Computed values

1. Au<sub>2</sub>CoLa<sub>6</sub>N (P2<sub>1</sub>/c, no. 14): DFT-r2SCAN magnitude of the Au quadrupole coupling constant 185 MHz, highest Au NQR frequency 103 MHz
2. Cu<sub>2</sub>PtSr (Pmmn, no. 59): DFT-r2SCAN V<sub>zz</sub> at the Pt nucleus 16.0 ×10²¹ V/m², EFG asymmetry parameter η at the Pt site 0.11
3. AuPt<sub>4</sub>Pu (F-43m, no. 216): DFT-r2SCAN V<sub>zz</sub> at the Pt nucleus -22.5 ×10²¹ V/m², EFG asymmetry parameter η at the Pt site 0.00, V<sub>zz</sub> at the Au nucleus -1.38 ×10²¹ V/m², EFG asymmetry parameter η at the Au site 0.00, magnitude of the Au quadrupole coupling constant 18.2 MHz, highest Au NQR frequency 9.10 MHz
4. MgMnPd2 (P4/mmm): r2SCAN + spin-orbit coupling Mn orbital moment for magnetization along the c axis 0.011 Bohr magnetons, Pd orbital moment for magnetization along the c axis 0.017 Bohr magnetons, Mn orbital magnetic moment (spin quantization axis along a) 0.008 Bohr magnetons, Pd orbital magnetic moment (spin quantization axis along a) 0.016 Bohr magnetons
5. BIrNi (Fdd2, no. 43): DFT-r2SCAN magnitude of the Ir quadrupole coupling constant 431 MHz, highest Ir NQR frequency 227 MHz
6. Ba<sub>4</sub>Ga<sub>2</sub>O (P2<sub>1</sub>/m, no. 11): r2SCAN+rVV10 magnetisation μ<sub>0M</sub> 0.011 T, Fermi-level spin polarization 0.0 %
7. BaAuF6 (P-1): DFT-r2SCAN V<sub>zz</sub> at the Au nucleus -24.7 ×10²¹ V/m², EFG asymmetry parameter η at the Au site 0.12
8. Hg2ReBr8 (C2/m): r2SCAN+rVV10 shifted to the HSE06 gap calculated absorption onset relative to the band gap 0.05 eV
9. Ba<sub>2</sub>Cu<sub>3</sub>F<sub>14</sub>Mg (P-1, no. 2): r2SCAN shifted to the HSE06 gap absorption coefficient at 589 nm from direct transitions 50 per μm, ideal solar conversion efficiency of a 0.5 micron thick PV cell without phonon-assisted absorption 16.7 %
10. diamond-cubic Ge (Fd-3m), Al on Ge's site next to Ga on Ge's site: DFT-HSE06 (remark: shallow levels aren't counted) highest stable charge state 0 e
11. Zn<sub>0.625</sub>Cd<sub>0.375</sub>Se<sub>0.3125</sub>Te<sub>0.6875</sub>–InSb<sub>0.3125</sub>P<sub>0.6875</sub> heterointerface, pseudomorphic on GaSb(110): HSE06 + spin-orbit coupling calculated energy gap of InSb0.3125P0.6875 0.545 eV
12. B<sub>3</sub>Ir<sub>2</sub>Mg<sub>4</sub> (C2/m, no. 12), Mössbauer hyperfine parameters of 193Ir: DFT-r2SCAN quadrupole splitting ΔE<sub>Q</sub> of Ir 5.18 mm/s, V<sub>zz</sub> at the Ir nucleus 33.4 ×10²¹ V/m², EFG asymmetry parameter η at the Ir site 0.20